Relaxed structures from a DFT study of N on O's site in a stack of amorphous HfO2 and amorphous SiO2 between TiN(001) electrodes with 1.7 more O per nm²

They can include metastable forms and reference structures, such as a clean host or a free molecule. Learned potentials proposed many of the starting structures, and made any amorphous part.

A periodic cell (Hf35N66O121Si24Ti65), relaxed in r2SCAN:
311
Lattice="10.79 0 0 0 10.79 0 -0.2897 2.055 31.5144" pbc="T T T"
N 6.377 0.273 0.048
N 5.527 4.396 0.023
N 0.557 7.703 0.008
N 8.855 9.39 0.035
N 2.238 10.204 0.035
N 3.924 1.923 0.057
N 8.047 2.721 0.106
Ti 3.478 3.994 0.146
N 9.691 5.258 0.076
Ti 0.994 5.673 0.139
Ti 5.108 6.47 0.145
N 7.177 6.859 0.072
Ti 2.639 8.121 0.143
N 4.677 8.53 0.059
Ti 4.304 10.609 0.077
Ti 5.954 2.31 0.168
Ti 6.407 0.241 2.147
N 8.467 0.665 2.101
Ti 10.54 1.075 2.076
N 1.803 1.493 2.084
Ti 3.852 1.883 2.136
N 5.97 2.317 2.131
Ti 8.102 2.728 2.123
N 10.12 3.154 2.087
Ti 1.364 3.517 2.131
N 3.468 3.98 2.123
N 7.622 4.804 2.107
Ti 9.659 5.228 2.122
N 0.968 5.644 2.11
Ti 3.044 6.057 2.129
N 5.134 6.476 2.124
Ti 7.239 6.901 2.127
N 9.276 7.311 2.094
Ti 0.51 7.75 2.137
N 2.625 8.142 2.118
N 6.801 8.964 2.091
Ti 8.867 9.39 2.11
N 0.144 9.805 2.073
Ti 2.198 10.251 2.115
N 4.303 10.623 2.121
Ti 5.587 4.404 2.163
Ti 4.734 8.567 2.153
N 10.529 1.082 4.234
Ti 5.965 2.309 4.225
N 8.04 2.733 4.246
N 1.387 3.564 4.231
Ti 3.459 3.983 4.228
N 5.549 4.395 4.243
N 9.691 5.227 4.231
Ti 0.983 5.653 4.208
Ti 5.122 6.475 4.228
N 7.212 6.885 4.245
N 0.561 7.727 4.228
Ti 2.634 8.135 4.236
N 4.726 8.549 4.247
Ti 6.809 8.971 4.225
N 8.869 9.379 4.223
Ti 4.301 10.626 4.25
N 6.386 11.031 4.247
Ti 8.456 0.667 4.296
Ti 1.811 1.489 4.295
N 3.876 1.906 4.257
Ti 10.106 3.145 4.279
Ti 7.629 4.803 4.271
N 3.052 6.061 4.25
Ti 9.281 7.302 4.273
Ti 0.147 9.803 4.25
N 2.221 10.217 4.256
N 5.957 2.311 6.349
Ti 1.361 3.574 6.342
N 3.457 3.987 6.331
Ti 5.549 4.402 6.32
Ti 9.686 5.229 6.327
N 5.138 6.472 6.335
Ti 0.562 7.727 6.323
N 2.649 8.138 6.346
Ti 4.748 8.543 6.337
Ti 8.873 9.366 6.333
Ti 6.384 11.007 6.346
N 8.453 0.657 6.377
Ti 10.532 1.068 6.372
N 1.8 1.496 6.383
Ti 3.873 1.918 6.407
Ti 8.024 2.738 6.377
N 10.095 3.147 6.394
N 7.618 4.805 6.375
N 0.974 5.652 6.353
Ti 3.07 6.062 6.391
Ti 7.201 6.881 6.378
N 9.285 7.297 6.384
N 6.808 8.957 6.398
N 0.153 9.794 6.379
Ti 2.223 10.207 6.4
N 4.304 10.618 6.375
Ti 8.424 0.623 8.443
Ti 1.751 1.545 8.441
Ti 5.939 2.327 8.433
N 1.351 3.604 8.438
Ti 3.441 4.015 8.383
N 5.524 4.395 8.366
N 9.696 5.214 8.414
Ti 5.166 6.484 8.407
N 0.571 7.724 8.431
Ti 2.652 8.132 8.424
N 4.77 8.558 8.407
N 8.888 9.363 8.411
Ti 4.363 10.551 8.393
N 10.528 1.08 8.545
N 3.858 1.903 8.531
Ti 10.101 3.2 8.454
Ti 7.611 4.748 8.47
Ti 0.925 5.671 8.456
N 3.069 6.063 8.545
N 7.222 6.869 8.55
Ti 9.331 7.282 8.481
Ti 0.126 9.736 8.465
N 6.37 11.014 8.468
N 8.018 2.716 8.593
Ti 6.843 9.01 8.604
N 2.259 10.205 8.67
O 2.895 8.05 10.421
O 5.847 2.446 10.451
O 3.147 4.013 10.539
O 7.576 4.718 10.49
O 5.195 6.422 10.515
O 9.224 7.073 10.536
O 0.201 9.88 10.462
O 8.5 11.444 10.47
O 1.667 1.908 10.582
O 1.005 5.784 10.552
O 7.147 8.858 10.595
Hf 3.857 2.073 10.701
O 10.076 3.026 10.679
Hf 3.264 6.102 10.744
Hf 7.187 6.731 10.797
Hf 7.777 2.7 10.999
Hf 10.583 0.989 11.086
Hf 2.14 9.756 11.078
O 3.932 10.813 11.182
Hf 1.034 3.937 11.425
Hf 10.458 7.042 12.065
Hf 7.901 10.131 12.067
O 1.371 8.147 12.379
O 6.814 1.137 12.468
O 1.279 11.082 12.473
O 2.55 5.441 12.595
O 9.386 1.098 12.683
O 3.914 2.144 12.708
O 10.473 5.014 12.651
O 9.373 8.79 12.744
O 7.945 3.457 12.89
O 7.186 6.597 12.855
O 6.097 9.503 12.903
O 5.091 4.492 13.226
Hf 4.905 11.168 13.237
O 1.396 3.106 13.421
O 4.141 7.537 13.571
Hf 6.858 4.819 13.909
Hf 2.276 7.158 13.878
Hf 3.372 3.939 14.003
Hf 8.022 1.74 14.15
O 10.514 6.974 14.197
Hf 5.984 7.904 14.167
Hf 1.802 1.061 14.275
O 3.29 10.39 14.255
O 8.214 10.398 14.38
Hf 10.613 4.64 14.653
Hf 9.822 8.96 14.78
O 5.949 11.651 14.924
O 3.488 2.116 15.014
O 9.719 2.82 15.008
O 1.801 5.439 15.011
O 0.209 10.722 14.976
O 6.757 3.204 15.287
O 6.095 6.17 15.272
O 1.737 8.396 15.392
O 8.569 5.115 15.511
O 8.025 8.104 15.473
N 5.441 9.044 15.756
O 4.18 4.245 15.874
O 1.281 2.02 16.214
Hf 3.542 9.29 16.242
Hf 7.072 10.227 16.214
O 8.195 1.402 16.276
Hf 4.98 2.21 16.311
Hf 10.254 1.111 16.523
O 3.436 7.021 16.467
O 0.004 5.251 16.73
O 10.316 7.829 16.712
Hf 1.4 6.795 16.808
Hf 4.987 5.766 16.871
Hf 8.589 6.675 16.855
O 9.241 10.06 16.877
O 3.384 11.148 16.914
Hf 8.075 3.369 16.983
O 6.064 11.565 17.502
O 6.146 4.022 17.584
O 9.891 2.756 17.744
O 6.746 6.781 17.763
Hf 2.193 1.601 18.006
O 0.559 11.053 18.09
O 4.064 2.627 18.191
O 1.489 8.495 18.166
O 7.032 9.38 18.167
O 8.692 4.97 18.292
Hf 10.294 9.191 18.37
O 4.094 9.064 18.507
Hf 0.047 4.311 18.589
O 1.564 5.838 18.651
O 4.432 6.322 18.758
O 7.488 2.279 18.96
O 9.143 7.501 19.004
Hf 5.734 8.009 19.042
O 1.501 3.15 19.083
Hf 5.713 3.189 19.341
Hf 7.039 11.081 19.255
Hf 2.482 9.225 19.735
O 9.01 10.439 19.876
O 2.748 11.354 19.877
Hf 2.918 5.809 20.115
Hf 8.4 5.978 20.109
O 5.375 12.075 20.145
O 0.433 9.346 20.368
O 7.006 4.381 20.574
O 4.554 4.585 20.645
O 10.147 4.827 20.552
O 6.284 6.759 20.633
O 6.317 9.467 20.576
O 3.044 7.656 20.726
Si 3.954 11.746 20.883
Si 9.999 10.108 21.146
Si 5.873 5.322 21.299
O 1.716 5.193 21.585
O 4.17 10.314 21.637
O 3.768 2.194 21.908
O 10.578 11.386 21.915
Si 0.285 4.593 21.953
O 8.389 6.276 22.037
Si 5.72 9.872 22.02
O 9.275 9.144 22.238
O 0.391 3.024 22.295
O 6.56 11.179 22.51
O 5.742 5.245 22.889
Si 0.458 1.591 22.99
O 5.662 8.781 23.199
O 10.356 5.234 23.255
O 1.993 11.933 23.302
Si 3.382 1.933 23.494
O 6.585 2.841 23.513
Si 8.917 5.944 23.511
O 0.643 8.529 23.559
Si 9.814 8.711 23.721
Si 6.244 12.083 23.84
O 3.199 9.232 23.991
Si 6.415 4.358 24.087
O 4.638 11.897 24.113
O 7.873 5.013 24.35
O 9.123 7.361 24.257
O 3.201 3.225 24.44
Si 4.629 8.602 24.434
O 10.522 12.253 24.426
Si 1.763 8.921 24.668
O 4.345 7.041 24.758
O 9.549 9.867 24.811
O 7.101 11.507 25.041
O 5.415 4.295 25.365
O 1.257 10.243 25.43
Si -0.203 10.957 25.423
O 1.958 7.682 25.7
Si 3.862 3.948 25.754
O 5.145 9.23 25.837
O 2.979 5.267 26.044
Si 3.296 6.822 26.001
Si 7.177 11.594 26.663
O 10.267 11.374 26.918
O 7.897 2.215 26.959
O 3.76 3.151 27.144
O 7.881 10.216 27.143
O 5.647 11.752 27.188
O 3.996 7.408 27.351
Si 4.92 8.751 27.4
O 8.216 4.811 27.592
O 8.673 7.5 27.609
O 1.714 12.448 27.636
O 10.197 3.022 27.841
Si 8.595 3.271 27.979
Si 0.133 12.372 28.02
O 6.317 8.476 28.124
Si 7.907 8.886 28.098
O 4.17 9.916 28.263
Si 2.841 2.565 28.36
Si 8.534 6.127 28.525
Si 5.01 11.29 28.602
O 3.942 12.411 29.2
O 2.096 3.525 29.4
O 9.796 5.642 29.443
O 8.093 2.909 29.47
O 8.659 9.284 29.468
O -0.082 11.792 29.488
O 7.335 6.5 29.556
O 6.236 11.051 29.583
Ti 8.143 2.753 31.286
Ti 1.607 3.564 31.263
Ti 9.884 5.255 31.264
Ti 8.947 9.337 31.276
Ti -0.138 11.83 31.332
Ti 7.282 6.831 31.366
Ti 6.496 11.045 31.442
N 10.267 3.172 31.507
N 1.126 5.624 31.504
N 2.762 8.115 31.495

A periodic cell (Hf35N66O121Si24Ti65), relaxed in r2SCAN:
311
Lattice="10.79 0 0 0 10.79 0 -0.2897 2.055 31.5144" pbc="T T T"
N 6.396 0.297 0.043
N 3.944 1.952 0.044
N 5.548 4.424 0.019
N 0.576 7.728 0.009
N 8.868 9.412 0.032
N 2.26 10.227 0.028
N 8.068 2.745 0.1
Ti 3.497 4.021 0.141
N 9.711 5.282 0.071
Ti 1.014 5.702 0.138
Ti 5.128 6.498 0.144
N 7.2 6.885 0.071
Ti 2.66 8.148 0.141
N 4.697 8.555 0.061
Ti 4.319 10.633 0.076
Ti 5.975 2.338 0.16
Ti 6.431 0.271 2.142
N 8.488 0.694 2.095
Ti 10.557 1.109 2.066
N 1.824 1.524 2.07
Ti 3.874 1.921 2.126
N 5.992 2.348 2.123
Ti 8.124 2.759 2.118
N 10.14 3.185 2.084
Ti 1.384 3.549 2.127
N 3.489 4.011 2.119
N 7.644 4.833 2.103
Ti 9.68 5.258 2.119
N 0.989 5.673 2.11
Ti 3.067 6.085 2.126
N 5.155 6.506 2.125
Ti 7.26 6.928 2.125
N 9.296 7.338 2.093
Ti 0.527 7.771 2.135
N 2.646 8.169 2.111
N 6.821 8.993 2.089
Ti 8.887 9.417 2.11
N 0.162 9.833 2.065
Ti 2.216 10.281 2.118
N 4.326 10.654 2.109
Ti 5.607 4.435 2.159
Ti 4.761 8.592 2.15
N 10.552 1.116 4.227
N 3.9 1.942 4.242
Ti 5.992 2.347 4.22
N 8.065 2.767 4.242
N 1.409 3.601 4.23
Ti 3.481 4.021 4.221
N 5.572 4.43 4.241
N 9.714 5.261 4.232
Ti 1.005 5.688 4.206
Ti 5.143 6.508 4.224
N 7.234 6.918 4.247
N 0.584 7.76 4.227
Ti 2.658 8.163 4.229
N 4.747 8.582 4.242
Ti 6.83 9 4.229
N 8.893 9.411 4.224
Ti 0.168 9.831 4.224
N 2.243 10.25 4.229
Ti 4.326 10.662 4.222
N 6.409 11.064 4.237
Ti 8.482 0.702 4.292
Ti 1.829 1.529 4.271
Ti 10.127 3.182 4.28
Ti 7.652 4.836 4.272
N 3.073 6.096 4.256
Ti 9.303 7.331 4.278
N 5.984 2.352 6.334
Ti 1.39 3.619 6.34
N 3.48 4.031 6.33
Ti 5.565 4.447 6.321
Ti 9.719 5.268 6.335
N 5.158 6.511 6.34
Ti 0.591 7.768 6.325
Ti 4.763 8.575 6.332
Ti 8.902 9.399 6.335
Ti 2.246 10.249 6.334
Ti 6.417 11.042 6.33
N 8.482 0.691 6.366
Ti 10.559 1.096 6.372
N 1.824 1.538 6.358
Ti 3.898 1.967 6.388
Ti 8.052 2.775 6.373
N 10.123 3.184 6.391
N 7.643 4.842 6.374
N 0.999 5.693 6.361
Ti 3.09 6.098 6.407
Ti 7.222 6.919 6.386
N 9.31 7.333 6.386
N 2.673 8.177 6.355
N 6.831 8.992 6.397
N 0.182 9.829 6.376
N 4.33 10.659 6.354
Ti 8.46 0.643 8.422
Ti 1.785 1.551 8.408
Ti 5.981 2.355 8.412
Ti 10.134 3.246 8.449
N 1.379 3.649 8.444
Ti 3.455 4.078 8.39
N 5.544 4.44 8.365
N 9.725 5.253 8.422
Ti 5.164 6.527 8.422
N 0.6 7.766 8.44
N 4.777 8.606 8.42
N 8.93 9.398 8.415
N 2.283 10.266 8.429
Ti 4.361 10.594 8.37
N 6.391 11.052 8.444
N 3.886 1.95 8.484
Ti 7.632 4.789 8.463
Ti 0.96 5.725 8.466
Ti 9.362 7.331 8.473
Ti 2.673 8.216 8.46
Ti 0.212 9.769 8.494
N 10.56 1.097 8.562
N 8.051 2.752 8.589
N 3.086 6.124 8.599
N 7.242 6.908 8.551
Ti 6.84 9.052 8.564
O 5.894 2.463 10.398
O 8.512 11.442 10.444
O 7.592 4.76 10.493
O 5.197 6.486 10.521
O 2.819 8.156 10.494
O 0.498 9.903 10.489
O 1.701 1.93 10.578
Hf 3.88 2.089 10.613
O 3.162 4.071 10.572
O 1.032 5.83 10.617
O 9.254 7.1 10.552
O 7.146 8.898 10.585
O 10.112 3.052 10.662
Hf 3.267 6.203 10.818
Hf 7.196 6.782 10.764
Hf 10.593 0.985 11.002
Hf 7.808 2.736 10.969
O 3.916 10.868 11.128
Hf 1.088 3.912 11.407
Hf 2.236 9.749 11.638
Hf 7.866 10.168 12.027
Hf 10.475 6.999 12.064
O 6.79 1.166 12.45
O 1.033 11.191 12.54
O 9.327 1.174 12.632
O 4.207 2.275 12.579
O 1.372 8.057 12.637
O 10.523 4.992 12.668
O 2.563 5.411 12.708
O 9.408 8.875 12.668
O 7.953 3.52 12.861
O 7.201 6.695 12.856
O 6.07 9.562 12.911
O 5.113 4.628 13.06
O 1.566 2.976 13.324
Hf 4.877 11.253 13.259
O 4.183 7.508 13.351
O 3.075 10.316 13.633
Hf 3.498 3.776 13.79
Hf 6.834 4.893 13.82
Hf 2.432 7.079 14.032
Hf 8.007 1.776 14.084
Hf 5.929 7.949 14.131
O 10.163 6.951 14.206
Hf 1.728 1.032 14.303
O 8.194 10.399 14.383
Hf 10.423 4.873 14.671
Hf 9.7 8.983 14.685
O 3.614 1.842 14.807
O 5.989 11.622 14.932
O 9.629 2.988 15.056
O 1.531 5.544 15.133
O 0.099 10.697 15.051
O 6.686 3.231 15.162
O 5.943 6.175 15.207
O 8.414 5.205 15.535
O 1.802 8.425 15.46
O 7.942 8.18 15.556
O 4.107 4.098 15.743
N 5.297 9.085 15.715
O 8.156 1.462 16.202
O 1.26 1.995 16.213
Hf 7.017 10.221 16.209
Hf 5.007 2.16 16.264
O 3.385 6.865 16.369
Hf 3.509 9.151 16.537
Hf 10.182 1.118 16.576
O 10.281 8.017 16.713
Hf 8.115 3.468 16.78
O 10.523 5.467 16.844
Hf 4.944 5.613 16.806
Hf 1.288 6.846 16.848
O 3.239 11.067 16.805
Hf 8.585 6.749 16.941
O 9.037 10.22 17.17
O 6.134 3.856 17.506
O 6.044 11.545 17.518
O 9.847 2.794 17.716
O 6.666 6.679 17.72
Hf 2.178 1.583 18.003
O 4.047 2.529 18.138
O 6.876 9.263 18.147
O 0.502 11.061 18.13
O 1.503 8.505 18.234
O 8.574 4.918 18.32
Hf 10.266 9.254 18.432
Hf -0.03 4.321 18.61
O 1.514 5.802 18.626
O 4.047 8.99 18.579
O 4.359 6.22 18.683
O 1.464 3.159 19.04
O 9.1 7.438 18.995
Hf 5.679 7.864 19.044
O 7.51 2.089 19.122
Hf 5.79 3.023 19.307
Hf 7.024 10.932 19.278
Hf 2.445 9.134 19.881
O 2.697 11.287 19.868
O 8.97 10.288 19.972
Hf 2.885 5.663 20.075
Hf 8.339 5.906 20.127
O 5.322 11.946 20.13
O 0.415 9.267 20.453
O 6.982 4.261 20.585
O 4.524 4.448 20.584
O 10.089 4.755 20.565
O 6.24 6.618 20.607
O 6.274 9.332 20.596
O 3.054 7.499 20.732
Si 3.91 11.66 20.878
Si 9.96 9.998 21.243
Si 5.817 5.179 21.277
O 1.669 5.089 21.554
O 4.094 10.191 21.601
O 3.732 2.088 21.922
Si 0.24 4.51 21.96
Si 5.656 9.763 22.021
O 10.524 11.3 21.97
O 8.35 6.225 22.052
O 0.328 2.943 22.313
O 9.246 9.037 22.329
O 6.474 11.081 22.512
O 5.677 5.148 22.866
Si 0.405 1.519 23.032
O 5.604 8.686 23.208
O 10.322 5.17 23.255
O 1.943 11.868 23.327
Si 3.339 1.857 23.512
O 6.511 2.754 23.485
Si 8.875 5.864 23.523
O 0.612 8.425 23.638
Si 9.786 8.608 23.813
Si 6.187 11.999 23.842
O 3.159 9.154 24.014
Si 6.363 4.27 24.066
O 4.584 11.809 24.135
O 7.826 4.91 24.322
O 9.082 7.255 24.318
O 3.168 3.164 24.44
Si 4.591 8.528 24.463
O 10.474 12.177 24.467
Si 1.74 8.851 24.729
O 4.318 6.971 24.797
O 9.529 9.775 24.889
O 7.074 11.465 25.038
O 5.382 4.229 25.353
O 1.237 10.188 25.463
Si -0.229 10.888 25.476
Si 3.833 3.889 25.758
O 1.954 7.636 25.78
O 5.115 9.174 25.852
O 2.955 5.208 26.069
Si 3.288 6.76 26.058
Si 7.154 11.576 26.665
O 7.867 2.205 26.951
O 10.254 11.325 26.963
O 3.757 3.093 27.143
O 7.865 10.204 27.142
O 5.621 11.717 27.181
O 4.01 7.35 27.393
Si 4.917 8.71 27.426
O 8.218 4.809 27.583
O 8.681 7.498 27.601
O 1.7 12.428 27.636
O 10.182 3.003 27.804
Si 8.584 3.263 27.966
Si 0.121 12.361 28.032
O 6.324 8.459 28.134
Si 7.912 8.878 28.103
O 4.168 9.878 28.284
Si 2.83 2.536 28.368
Si 8.544 6.123 28.521
Si 5.002 11.264 28.609
O 3.93 12.38 29.203
O 2.101 3.519 29.394
O 9.811 5.646 29.432
O 8.1 2.912 29.462
O 8.674 9.291 29.461
O -0.084 11.814 29.508
O 7.351 6.506 29.553
O 6.242 11.052 29.577
Ti 8.161 2.778 31.284
Ti 1.625 3.586 31.269
Ti 9.905 5.28 31.259
Ti 8.963 9.361 31.271
Ti 7.305 6.854 31.366
Ti 6.519 11.071 31.439
Ti -0.12 11.851 31.355
N 10.283 3.201 31.505
N 1.147 5.652 31.495
N 2.782 8.144 31.491

A periodic cell (Hf35N66O121Si24Ti65, net moment 1 μB), relaxed in r2SCAN:
311
Lattice="10.79 0 0 0 10.79 0 -0.2897 2.055 31.5144" pbc="T T T"
N 6.413 0.294 0.043
N 3.959 1.949 0.045
N 5.564 4.422 0.019
N 0.591 7.725 0.011
N 8.881 9.409 0.034
N 2.277 10.224 0.029
N 8.082 2.74 0.1
Ti 3.512 4.018 0.141
N 9.727 5.281 0.07
Ti 1.029 5.7 0.138
Ti 5.143 6.495 0.142
N 7.216 6.882 0.071
Ti 2.675 8.146 0.141
N 4.712 8.552 0.064
Ti 4.335 10.629 0.074
Ti 5.991 2.337 0.16
Ti 6.447 0.269 2.144
N 8.503 0.692 2.098
Ti 10.572 1.106 2.067
N 1.84 1.523 2.072
Ti 3.888 1.919 2.127
N 6.007 2.345 2.123
Ti 8.14 2.757 2.121
N 10.156 3.184 2.086
Ti 1.4 3.545 2.126
N 3.505 4.009 2.121
N 7.66 4.83 2.103
Ti 9.695 5.257 2.116
N 1.004 5.671 2.111
Ti 3.081 6.081 2.128
N 5.171 6.503 2.122
Ti 7.277 6.925 2.128
N 9.312 7.336 2.095
Ti 0.54 7.768 2.135
N 2.662 8.167 2.109
Ti 4.778 8.591 2.149
N 6.836 8.991 2.089
Ti 8.901 9.415 2.109
N 0.177 9.832 2.067
Ti 2.233 10.281 2.121
N 4.342 10.652 2.11
Ti 5.624 4.431 2.157
N 10.568 1.115 4.229
N 3.916 1.941 4.245
Ti 6.008 2.345 4.222
N 8.081 2.764 4.242
N 1.425 3.6 4.234
Ti 3.498 4.019 4.224
N 5.587 4.428 4.241
N 9.73 5.258 4.235
Ti 1.02 5.686 4.204
N 3.088 6.095 4.249
Ti 5.158 6.507 4.226
N 7.25 6.915 4.245
N 0.599 7.758 4.228
Ti 2.672 8.161 4.227
N 4.762 8.579 4.241
Ti 6.846 9.001 4.231
N 8.909 9.409 4.226
Ti 0.183 9.83 4.221
N 2.258 10.248 4.23
Ti 4.341 10.66 4.225
N 6.424 11.063 4.239
Ti 8.499 0.701 4.297
Ti 1.843 1.529 4.276
Ti 10.143 3.18 4.28
Ti 7.668 4.832 4.272
Ti 9.32 7.33 4.282
N 6.001 2.349 6.34
Ti 1.406 3.619 6.347
N 3.495 4.032 6.34
Ti 5.579 4.442 6.323
Ti 9.738 5.268 6.342
N 5.171 6.51 6.339
Ti 0.603 7.766 6.326
Ti 4.776 8.576 6.33
Ti 8.918 9.396 6.34
Ti 2.26 10.25 6.334
Ti 6.431 11.043 6.332
N 8.499 0.689 6.372
Ti 10.579 1.096 6.374
N 1.84 1.538 6.367
Ti 3.91 1.965 6.395
Ti 8.072 2.774 6.368
N 10.141 3.183 6.399
N 7.66 4.839 6.376
N 1.015 5.692 6.367
Ti 3.1 6.098 6.381
Ti 7.243 6.916 6.375
N 9.327 7.331 6.39
N 2.686 8.176 6.352
N 6.846 8.991 6.398
N 0.197 9.829 6.382
N 4.344 10.658 6.359
Ti 8.487 0.646 8.434
Ti 1.797 1.56 8.419
Ti 5.999 2.35 8.427
N 1.4 3.651 8.448
Ti 3.465 4.103 8.41
N 5.559 4.437 8.357
N 9.744 5.251 8.425
Ti 5.157 6.521 8.426
N 0.612 7.766 8.44
N 4.787 8.604 8.416
N 8.947 9.394 8.416
N 2.298 10.264 8.415
Ti 4.366 10.589 8.376
N 6.406 11.047 8.446
N 3.9 1.954 8.5
Ti 10.152 3.248 8.473
Ti 7.646 4.78 8.471
Ti 1.001 5.726 8.491
N 7.251 6.902 8.536
Ti 9.38 7.326 8.48
Ti 2.682 8.192 8.479
Ti 0.231 9.778 8.518
N 10.581 1.098 8.554
N 8.069 2.748 8.584
N 3.098 6.126 8.573
Ti 6.854 9.052 8.571
O 5.917 2.467 10.389
O 5.211 6.447 10.449
O 7.612 4.76 10.475
O 9.256 7.091 10.546
O 2.781 8.159 10.454
O 0.524 9.929 10.491
O 8.553 11.426 10.452
O 1.716 1.939 10.609
Hf 3.894 2.107 10.635
O 10.13 3.061 10.647
O 3.193 4.104 10.595
O 1.083 5.844 10.639
O 7.138 8.886 10.556
Hf 7.2 6.769 10.761
Hf 7.841 2.72 11.011
Hf 3.317 6.27 11.034
Hf 10.622 1 11.068
O 3.888 10.878 11.144
Hf 1.118 3.929 11.459
Hf 2.23 9.717 11.689
Hf 7.835 10.162 12.015
Hf 10.482 6.995 12.069
O 6.802 1.169 12.409
O 9.322 1.331 12.621
O 4.258 2.272 12.59
O 9.404 8.91 12.614
O 0.997 11.122 12.624
O 10.511 4.989 12.675
O 1.348 8.031 12.663
O 2.484 5.315 12.773
O 7.048 6.748 12.826
O 3.998 7.393 12.761
O 6.014 9.567 12.827
O 7.859 3.587 12.86
O 5.04 4.668 13.055
O 1.574 2.881 13.331
Hf 4.851 11.236 13.259
O 3.072 10.252 13.649
Hf 3.458 3.72 13.793
Hf 6.752 4.964 13.837
Hf 5.543 7.93 13.929
Hf 7.97 1.834 14.079
Hf 2.452 7.066 14.096
O 9.998 6.962 14.163
O 8.174 10.426 14.32
Hf 1.705 0.962 14.429
Hf 9.648 8.987 14.643
Hf 10.305 4.953 14.685
O 3.607 1.797 14.829
O 6.019 11.695 14.852
O 9.515 3.099 15.064
O 5.732 6.269 15.134
O -0.018 10.705 15.137
O 6.622 3.289 15.162
O 1.395 5.587 15.156
O 1.616 8.407 15.417
N 5.209 9.189 15.521
O 8.265 5.294 15.562
O 7.923 8.278 15.602
O 4.026 4.107 15.726
Hf 6.923 10.188 16.092
O 8.112 1.496 16.162
O 1.148 2.045 16.217
Hf 5.047 2.206 16.218
O 3.255 6.863 16.385
Hf 3.424 9.095 16.378
Hf 10.09 1.144 16.648
O 2.857 10.947 16.638
Hf 8.057 3.512 16.797
Hf 4.853 5.624 16.792
Hf 1.153 6.902 16.849
O 10.154 8.131 16.76
O 10.383 5.551 16.869
Hf 8.479 6.824 16.975
O 5.96 11.525 17.413
O 6.042 3.884 17.488
O 8.794 10.406 17.503
O 9.787 2.85 17.708
O 6.538 6.686 17.667
Hf 2.134 1.576 17.966
O 6.697 9.218 18.044
O 4.008 2.451 18.073
O 0.417 11.084 18.177
O 8.484 4.943 18.35
O 1.387 8.505 18.253
O 3.957 8.972 18.466
Hf 10.181 9.301 18.517
Hf -0.086 4.355 18.624
O 1.431 5.819 18.628
O 4.272 6.2 18.659
O 7.472 2.11 18.953
O 1.398 3.157 18.998
O 8.979 7.468 19.038
Hf 5.573 7.863 19.029
Hf 7.105 10.889 19.106
Hf 5.754 2.992 19.276
Hf 2.412 9.144 19.82
O 2.71 11.281 19.825
Hf 2.824 5.674 20.056
O 8.93 10.289 20.082
O 5.354 11.912 20.07
Hf 8.267 5.908 20.156
O 0.386 9.275 20.487
O 6.29 9.316 20.528
O 6.922 4.212 20.589
O 4.452 4.43 20.556
O 10.033 4.744 20.582
O 6.182 6.573 20.581
O 3.054 7.519 20.683
Si 3.943 11.633 20.825
Si 5.748 5.137 21.258
Si 9.943 9.986 21.318
O 1.619 5.101 21.548
O 4.12 10.173 21.557
O 3.762 2.054 21.884
Si 0.2 4.505 21.965
Si 5.688 9.749 21.96
O 10.504 11.286 22.043
O 8.302 6.238 22.081
O 0.311 2.939 22.329
O 9.244 9.004 22.388
O 6.497 11.06 22.486
O 5.633 5.107 22.851
Si 0.413 1.524 23.061
O 5.618 8.675 23.159
O 10.287 5.163 23.262
O 1.957 11.868 23.308
Si 3.363 1.839 23.475
O 6.522 2.733 23.465
Si 8.847 5.863 23.539
O 0.621 8.396 23.669
Si 6.203 11.975 23.812
Si 9.798 8.581 23.863
Si 6.349 4.246 24.045
O 3.176 9.141 23.993
O 4.6 11.788 24.11
O 7.796 4.905 24.326
O 3.187 3.146 24.408
O 9.081 7.234 24.364
Si 4.616 8.518 24.422
O 10.515 12.185 24.515
Si 1.767 8.842 24.73
O 4.344 6.961 24.765
O 9.559 9.763 24.926
O 7.09 11.454 25.019
O 5.388 4.199 25.347
O 1.274 10.183 25.467
Si -0.194 10.878 25.498
Si 3.837 3.867 25.733
O 1.994 7.634 25.787
O 5.145 9.159 25.818
O 2.973 5.197 26.041
Si 3.325 6.746 26.034
Si 7.174 11.573 26.643
O 7.891 2.199 26.937
O 10.279 11.294 26.99
O 3.753 3.077 27.123
O 7.885 10.205 27.135
O 5.646 11.717 27.172
O 4.059 7.327 27.368
Si 4.949 8.698 27.392
O 8.242 4.805 27.582
O 8.71 7.496 27.604
O 1.713 12.408 27.648
O 10.2 2.991 27.805
Si 8.601 3.255 27.956
Si 0.136 12.349 28.041
O 6.35 8.453 28.114
Si 7.935 8.878 28.091
O 4.194 9.865 28.253
Si 2.847 2.523 28.36
Si 8.566 6.12 28.518
Si 5.02 11.252 28.591
O 3.95 12.369 29.193
O 2.123 3.508 29.392
O 9.831 5.642 29.434
O 8.114 2.906 29.455
O 8.688 9.292 29.457
O -0.072 11.815 29.522
O 7.372 6.502 29.552
O 6.25 11.04 29.574
Ti 8.175 2.776 31.275
Ti 1.644 3.583 31.259
Ti 9.923 5.275 31.257
Ti 8.978 9.359 31.264
Ti 7.321 6.853 31.361
Ti 6.533 11.067 31.431
Ti -0.104 11.849 31.362
N 10.298 3.2 31.507
N 1.163 5.648 31.495
N 2.798 8.141 31.492
